the electron-impact fragmentation of TaO(OH)$_3$ gas into the positive ion TaO(OH)$_2$⁺ and the negative ion OH⁻ was studied in ωB97M-V//ωB97X-D3(BJ) (remark: not checked against measurements), where its thermochemical threshold energy at 0 K equals 11.57 eV. The reaction H* + H* → H2(g) (recombinative desorption) at neighbouring atoms of two dimers in one row (Si-H and Si-H) on H-covered Si(001)-2×1, with one Sb atom just under the site (2.36 nm² surface cell) was studied in r²SCAN+rVV10 (remark: this method missed its lab check on barriers; its electronic state is in doubt), where its activation barrier equals 1.55 eV and its reverse barrier (from the adsorbed products) equals 0.33 eV.